| compound | symmetry | theory | remark | phonon-limited electron mean free path at 295 K along the a axis, calculated as ρλ divided by the phonon-limited resistivity [nm] | electron mean free path in the b direction at 295 K, as the ρλ product over the electron-phonon resistivity [nm] | electron mean free path in the c direction at 295 K, as the ρλ product over the electron-phonon resistivity [nm] | current-weighted electron MFP along a at 295 K [nm] | current-weighted electron MFP along b at 295 K [nm] | λe along c (current-weighted, T = 295 K) [nm] |
|---|---|---|---|---|---|---|---|---|---|
| LiIr3 | Imm2, #44 | r2SCAN + Boltzmann transport | this method missed its lab check | 6.11 | 4.79 | 5.09 | 6.99 | 5.58 | 5.59 |